GW (G₀W₀@HSE06) gives monoclinic Sn₂HfF₈ in C2/m (ε_biax = -1.5% in the (001) plane) a calculated band gap of 6.8 eV.
N12 gives rhombohedral In₂Ga₅PSb₆ in R3m (+1.2% [0001] uniaxial strain) a volume of 29 Å³ per atom.
evGW0@PBEsol gives Cs2InBiBr6 in Fm-3m (+2% biaxial strain in the (001) plane, other dimensions held) a calculated smallest direct gap of 1.994 eV.
revTPSS gives tetragonal Sc₄AsS₄ in I4/m a calculated band gap of 0.0 eV.